Calculated properties

Crystal, Symmetry, Method, Result
LuFeCo, "Imma, No. 74", DFT (PBE), mass per unit volume 10.57 g/cc; energy above the lowest-energy combination of other phases -10 meV per atom; crystal binding energy relative to isolated atoms 4.94 eV/atom; total density of states (TDOS) at E_F 0.83 per eV per atom
double perovskite LiBa2OsO6, -, DFT (PBE), mass per unit volume 6.94 g/cc; crystal binding energy relative to isolated atoms 5.32 eV/atom; total density of states (TDOS) at E_F 0.53 per eV per atom
LuZnPS, P63mc, r2SCAN+rVV10, mass per unit volume 6.18 g/cc; energy above the lowest-energy combination of other phases 7 meV per atom; crystal binding energy relative to isolated atoms 4.61 eV/atom
Li2BaPd, "P4/nmm, No. 129", DFT (PBE), mass per unit volume 3.89 g/cc; energy above the lowest-energy combination of other phases 80 meV per atom; crystal binding energy relative to isolated atoms 2.44 eV/atom; total density of states (TDOS) at E_F 0.54 per eV per atom
PrIrPtB, "P3_212, No. 153", DFT (PBE), mass per unit volume 13.02 g/cc; energy above the lowest-energy combination of other phases 80 meV per atom; total density of states (TDOS) at E_F 0.60 per eV per atom
MnZrO3, R-3, r2SCAN meta-GGA, mass per unit volume 5.27 g/cc; energy above the lowest-energy combination of other phases 59 meV per atom; crystal binding energy relative to isolated atoms 6.44 eV/atom
Lu2Zr5O13, "P1, No. 1", r2SCAN meta-GGA, mass per unit volume 7.07 g/cc; crystal binding energy relative to isolated atoms 7.44 eV/atom
CdFeF4, "I4_1md, No. 109", r2SCAN+U, mass per unit volume 4.93 g/cc